First-principles data

NdSe2 [P4/nmm]; DFT-r2SCAN; ⟨ε_2^inter⟩ (800–2500 nm) 0.75
TiRhCuZn [I-4m2]; DFT-r2SCAN; ⟨ε_2^inter⟩ (800–2500 nm) 37
Dy3Ru2Ge3 [Cmcm]; DFT-r2SCAN; ⟨ε_2^inter⟩ (800–2500 nm) 26
Rh2IrPt [Pmmm]; DFT-r2SCAN; ⟨ε_2^inter⟩ (800–2500 nm) 105